First-principles data

According to HISS, an yttrium disilicide(10-11) slab (P6/mmm) (7.8 Å film) (remark: doubtful) has a work function of 4.06 eV. Measurements on YSi2 (phase not stated) find a work function of 3.48 eV (thermionic emission).
According to HSE06 hybrid DFT, a Zr3Ti3Ge2Si(10-10) slab (P-62m) (6.1 Å film) has a work function of 3.50 eV.
According to DFT (PBEsol), a Fe2Pt2Pd5(010) slab (C2/m) (5.7 Å film) has a work function of 5.01 eV.
At the DFT-LDA level, the (11-20) surface of BaSrCu2Si2 (P-3m1) (6.1 Å film) shows a work function of 2.58 eV.
According to vdW-DF-C09, the (11-20) surface of RuIr2Si2 (P-3m1) (11.9 Å film) has a work function of 4.85 eV.
At the DFT-LDA level, a BaRh2Ge2(101) slab (I4/mmm) (7.9 Å film) shows a work function of 4.16 eV.
At the DFT-LDA level, the (001) surface of LaAlGe2 (Cmcm) (11.8 Å film) shows a work function of 3.72 eV.
According to HSE06 hybrid DFT, a (100)-oriented film of CaPd2InGa (about 9 Å thick (on the ordered crystal's own axes), with Al for the outermost Ga) has a work function of 3.81 eV.